Simulation summary

Crystal & System & Method & Configuration coordinate displacement ΔQ for the 0/-1 transition [amu^½ Å] & Largest atomic displacement between the 0 and -1 charge states [Å] \\
\hline
theta-Al₂O₃ & N_{O}, on the O site with 4 Al neighbours at a mean 1.93 Å, net spin 1 μB at charge 0 and 0 μB at charge -1, in a metastable form at charge 0 & HSE & 1.81 & 0.18 \\